Calculations on gaseous Ti(NH2)(NMe2)2 (name: amidobis(dimethylamido)titanium) with binary-encounter-Bethe (BEB) theory on Hartree-Fock orbitals with an ωB97M-V threshold (remark: not checked against measurements; Hartree-Fock's electronic state may differ from DFT's) yield a total electron-impact ionization cross section at 50 eV of 20.6 Å², a total electron-impact ionization cross section at 70 eV of 22.0 Å², a total electron-impact ionization cross section at 100 eV of 21.5 Å², a total electron-impact ionization cross section at 200 eV of 17.3 Å², a total electron-impact ionization cross section at 500 eV of 10.2 Å² and a total electron-impact ionization cross section at 1000 eV of 6.23 Å².

With binary-encounter-Bethe (BEB) theory on Hartree-Fock orbitals with an ωB97M-V threshold, we obtain for gaseous Rh(PMe3) (name: (trimethylphosphine)rhodium) (remark: not checked against measurements; Hartree-Fock's electronic state may differ from DFT's) a total electron-impact ionization cross section at 50 eV of 17.2 Å², a total electron-impact ionization cross section at 70 eV of 17.9 Å², a total electron-impact ionization cross section at 100 eV of 17.3 Å², a total electron-impact ionization cross section at 200 eV of 13.7 Å², a total electron-impact ionization cross section at 500 eV of 8.05 Å² and a total electron-impact ionization cross section at 1000 eV of 4.88 Å².

With binary-encounter-Bethe (BEB) theory on Hartree-Fock orbitals with an ωB97M-V threshold, we obtain for gaseous B(PH3) (name: (phosphine)boron) (remark: not checked against measurements; a ground state's spin is unsure) a total electron-impact ionization cross section at 50 eV of 7.52 Å², a total electron-impact ionization cross section at 70 eV of 7.45 Å², a total electron-impact ionization cross section at 100 eV of 6.85 Å², a total electron-impact ionization cross section at 200 eV of 5.01 Å², a total electron-impact ionization cross section at 500 eV of 2.77 Å² and a total electron-impact ionization cross section at 1000 eV of 1.63 Å².

With binary-encounter-Bethe (BEB) theory on Hartree-Fock orbitals with an ωB97M-V threshold, we obtain for gaseous GaMe2(OH2) (name: aquadimethylgallium) (remark: not checked against measurements) a total electron-impact ionization cross section at 50 eV of 11.5 Å², a total electron-impact ionization cross section at 70 eV of 12.0 Å², a total electron-impact ionization cross section at 100 eV of 11.7 Å², a total electron-impact ionization cross section at 200 eV of 9.38 Å², a total electron-impact ionization cross section at 500 eV of 5.68 Å² and a total electron-impact ionization cross section at 1000 eV of 3.53 Å².

With binary-encounter-Bethe (BEB) theory on Hartree-Fock orbitals with an ωB97M-V threshold, we obtain for gaseous GaH(NMe2) (name: (dimethylamido)hydridogallium) (remark: not checked against measurements) a total electron-impact ionization cross section at 50 eV of 10.7 Å², a total electron-impact ionization cross section at 70 eV of 11.2 Å², a total electron-impact ionization cross section at 100 eV of 10.9 Å², a total electron-impact ionization cross section at 200 eV of 8.79 Å², a total electron-impact ionization cross section at 500 eV of 5.34 Å² and a total electron-impact ionization cross section at 1000 eV of 3.32 Å².

Calculations on gaseous Ru(MeCp)H (name: hydrido(methylcyclopentadienyl)ruthenium) with binary-encounter-Bethe (BEB) theory on Hartree-Fock orbitals with an ωB97M-V threshold (remark: not checked against measurements; Hartree-Fock's electronic state may differ from DFT's) yield a total electron-impact ionization cross section at 50 eV of 18.7 Å², a total electron-impact ionization cross section at 70 eV of 19.7 Å², a total electron-impact ionization cross section at 100 eV of 19.1 Å², a total electron-impact ionization cross section at 200 eV of 15.3 Å², a total electron-impact ionization cross section at 500 eV of 9.01 Å² and a total electron-impact ionization cross section at 1000 eV of 5.47 Å².

With binary-encounter-Bethe (BEB) theory on Hartree-Fock orbitals with an ωB97M-V threshold, we obtain for gaseous HfMe(NMe2)2 (name: bis(dimethylamido)(methyl)hafnium) (remark: not checked against measurements; Hartree-Fock's electronic state may differ from DFT's) a total electron-impact ionization cross section at 50 eV of 22.4 Å², a total electron-impact ionization cross section at 70 eV of 23.6 Å², a total electron-impact ionization cross section at 100 eV of 22.8 Å², a total electron-impact ionization cross section at 200 eV of 18.0 Å², a total electron-impact ionization cross section at 500 eV of 10.5 Å² and a total electron-impact ionization cross section at 1000 eV of 6.37 Å².

With binary-encounter-Bethe (BEB) theory on Hartree-Fock orbitals with an ωB97M-V threshold, we obtain for gaseous RhCp(CO) (name: carbonyl(cyclopentadienyl)rhodium) (remark: not checked against measurements; Hartree-Fock's electronic state may differ from DFT's; a ground state's spin is unsure) a total electron-impact ionization cross section at 50 eV of 17.6 Å², a total electron-impact ionization cross section at 70 eV of 18.8 Å², a total electron-impact ionization cross section at 100 eV of 18.6 Å², a total electron-impact ionization cross section at 200 eV of 15.2 Å², a total electron-impact ionization cross section at 500 eV of 9.13 Å² and a total electron-impact ionization cross section at 1000 eV of 5.60 Å².

With binary-encounter-Bethe (BEB) theory on Hartree-Fock orbitals with an ωB97M-V threshold, we obtain for gaseous Hf(MeCp)2 (name: bis(methylcyclopentadienyl)hafnium) (remark: not checked against measurements; Hartree-Fock's electronic state may differ from DFT's; a ground state's spin is unsure) a total electron-impact ionization cross section at 50 eV of 31.4 Å², a total electron-impact ionization cross section at 70 eV of 32.6 Å², a total electron-impact ionization cross section at 100 eV of 31.3 Å², a total electron-impact ionization cross section at 200 eV of 24.4 Å², a total electron-impact ionization cross section at 500 eV of 14.2 Å² and a total electron-impact ionization cross section at 1000 eV of 8.56 Å².

With binary-encounter-Bethe (BEB) theory on Hartree-Fock orbitals with an ωB97M-V threshold, we obtain for gaseous Ni(CO)3(py) (name: tricarbonyl(pyridine)nickel) (remark: not checked against measurements; its ionization threshold is unsure; Hartree-Fock's electronic state may differ from DFT's) a total electron-impact ionization cross section at 50 eV of 19.3 Å², a total electron-impact ionization cross section at 70 eV of 21.7 Å², a total electron-impact ionization cross section at 100 eV of 22.3 Å², a total electron-impact ionization cross section at 200 eV of 19.5 Å², a total electron-impact ionization cross section at 500 eV of 12.5 Å² and a total electron-impact ionization cross section at 1000 eV of 7.88 Å².

With binary-encounter-Bethe (BEB) theory on Hartree-Fock orbitals with an ωB97M-V threshold, we obtain for gaseous MoCpH (name: (cyclopentadienyl)hydridomolybdenum) (remark: not checked against measurements; Hartree-Fock's electronic state may differ from DFT's; a ground state's spin is unsure) a total electron-impact ionization cross section at 50 eV of 16.1 Å², a total electron-impact ionization cross section at 70 eV of 16.8 Å², a total electron-impact ionization cross section at 100 eV of 16.2 Å², a total electron-impact ionization cross section at 200 eV of 12.7 Å², a total electron-impact ionization cross section at 500 eV of 7.45 Å² and a total electron-impact ionization cross section at 1000 eV of 4.51 Å².

Calculations on gaseous ZnEt(NiPr2) (name: (diisopropylamido)(ethyl)zinc) with binary-encounter-Bethe (BEB) theory on Hartree-Fock orbitals with an ωB97M-V threshold (remark: not checked against measurements) yield a total electron-impact ionization cross section at 50 eV of 24.6 Å², a total electron-impact ionization cross section at 70 eV of 26.3 Å², a total electron-impact ionization cross section at 100 eV of 25.8 Å², a total electron-impact ionization cross section at 200 eV of 20.9 Å², a total electron-impact ionization cross section at 500 eV of 12.6 Å² and a total electron-impact ionization cross section at 1000 eV of 7.76 Å².